Computed values

the reaction Si3H8(a) + F(a) → SiH3SiH2SiH2(a) + HF(a) on Si-terminated (112) tetragonal WSi2 precovered to 14.5 F per nm² (simulation cell of 1.24 nm² in the surface plane) was studied in rev-vdW-DF2 (remark: this method missed its lab check on clean surfaces' barriers; the layer has a lower arrangement that the search missed; the surface itself rearranges; the layer rearranges into a lower form than its reference; may include a further rebuilding of the surface), where its TS energy shift, covered minus clean surface, gas-referenced equals 1.56 eV.
Within dielectric-dependent range-separated hybrid r2SCAN, a single Ni adatom on a suspended As monolayer with the buckled hexagonal structure (remark: depends on the cell's size; such values missed their lab check) is found to have a (0/+1) defect level above the top of the valence band of 0.45 eV, a donor ionization energy (0/+1) of 2.63 eV and an ε(+1/0) − E_vac of -5.84 eV.
Within HSE, O interstitial near the amorphous Al2O3/amorphous SiO2 interface (d = 0.1 Å from interface 2 into a-SiO2, first shell: 1 Al / 1 O (charge +1), 3 Al (charge -2)) (remark: one site in one model) is found to have a total spin moment in charge state 0 of 0.00 Bohr magnetons, a shortest bond distance from the O atom, to a neighboring O, charge state 0 of 1.459 Å and a net atomic charge on the O atom from IAO population analysis, charge state 0 of -0.47 e.
Within r²SCAN, the S(O)–Cu(Zn) complex in zincite (ZnO) (charge +2, C1 symmetry, atom: the defect's S, with 1 O, 1 Cu and 2 Zn as neighbours) is found to have an Einstein frequency along the stiffest axis (all other atoms fixed) of 425 cm^-1, a single-atom vibrational frequency along the axis of intermediate stiffness with all other atoms frozen of 363 cm^-1 and an Einstein wavenumber along the softest principal axis (all other atoms fixed) of 299 cm^-1.
An O atom (bonded to 4 In; 2.48 Å from the defect) at interstitial H (charge -1; as H on metal; nearest metals In at 1.7 Å, Zn at 1.8 Å, In at 2.1 Å, In at 3.3 Å and In at 3.4 Å) in amorphous indium zinc oxide with an atomic In:Zn ratio of 2:1 was studied in r²SCAN (remark: not checked against measurements; a learned potential made the glass; usually not the lowest form at this charge; without the cell's charged background, about 0.2 eV higher per unit of positive charge; with the core hole its sign may differ), where its O 1s binding energy shift in the initial-state approximation, relative to the O mean in the pristine film equals -0.30 eV and its initial-state chemical shift of the O 1s XPS binding energy from the same atom's defect-free value equals -0.45 eV.
Within HISS, a Ga dangling bond (backed by three N) after F addition, near the Si3N4/GaN(1-100) interface (depth in GaN = 0.6 Å, relative to interface 1) (remark: one site in one model; the site was built around H, so may be tight; a lower structure may be missing; the passivant also bonds to other atoms; not checked against measurements) is found to have a dissociation energy for release of a free F atom, defect charge q = 0 in both initial and final states of 5.20 eV, an energy released on binding a free F atom with the Fermi level in the middle of the GaN band gap of 3.76 eV and a binding energy relative to an isolated F atom with the Fermi level at the conduction band minimum of GaN (positive = bound) of 5.20 eV.
Within r²SCAN, vacancy-assisted Os migration in cubic IrAl in Pm-3m, cubic (from substitutional Os on the Al sublattice plus an Al vacancy, the most stable pair having Os on an Ir site) (remark: this method missed its lab check; the ideal crystal is unstable in this method; an upper bound) is found to have a Q at fixed vacancy concentration of 1.68 eV.
A Ga atom (bonded to 4 O; 2.85 Å from the defect) at an O vacancy (charge 0; the missing O was bonded to 3 Ga; nearest metals Ga at 1.6 Å, Ga at 1.6 Å, Ga at 2.9 Å, Zn at 3.7 Å and Ga at 3.7 Å) in amorphous gallium zinc oxide with an atomic Ga:Zn ratio of 5:1 was studied in r²SCAN (remark: such values missed their lab check; a learned potential made the glass), where its ⁷¹Ga C_Q equals 27.6 MHz and its EFG asymmetry parameter η equals 0.66.
The reaction Al(N2H4)2* + 3 F* → Al vacancy + AlF3(N2H4)2(g) at a top Al atom (originally bonded to 3 F and 3 O) on fluorine-passivated α-Al2O3(0001) with 10.2 fluorine atoms per nm² (with surface reconstruction, 1.37 nm² surface cell) was studied in ωB97M-V//r2SCAN+rVV10 (remark: not checked against measurements; a state may be metastable; the surface has many rebuilt forms, and lower ones may exist), where its E_des(etch product) equals 6.00 eV.
Within r2SCAN molecular dynamics, a recoiling P atom in GaP in F-43m (bonded to 4 Ga, 144-atom cell at 0 K, kicked along [0.32 -0.48 1], 26° from pointing at a bonded neighbour, on a line that passes 1.0 Å from the Ga atom 2.1 Å ahead, one trajectory after a recoil of 39.1 eV) (remark: may be off, as a trajectory didn't conserve energy well) is found to have a kinetic energy of the primary knock-on atom at 38.16 fs of 12.49 eV, a kinetic energy of the primary knock-on atom at 58.14 fs of 9.54 eV, a kinetic energy of the primary knock-on atom at 88.44 fs of 0.59 eV, a kinetic energy of the primary knock-on atom at 130.88 fs of 0.43 eV, a kinetic energy of the primary knock-on atom at 194.32 fs of 0.20 eV and a kinetic energy of the primary knock-on atom at 289.85 fs of 0.10 eV.
Within PBEsol on HSE06 geometries, Mn(Si) in sinoite (Si2N2O) (charge -1, spin 2, about C1 symmetry, nucleus: N with 2 Si at 1.67 Å and 1 Mn at 1.96 Å, 1.96 Å from the atom with the most spin) is found to have an a_iso(¹⁴N) of 3.81 MHz, a ¹⁴N anisotropic hyperfine constant b (A∥ = a + 2b) of 0.58 MHz, a ¹⁴N NQCC of -1.30 MHz and a ∫(ρ↑ − ρ↓) dV over the atom's Voronoi cell of 0.104 electrons.
Within ωB97X-D3(BJ), the vapor-phase conversion of B(CH3)3 and OH into B(CH2)(CH3)2 and H2O by an abstraction mechanism is found to have a ΔSr(T = 298 K, P = 1 bar) of 13.1 J/(mol K) and a zero-point energy difference (products minus reactants) of 1.3 kJ/mol.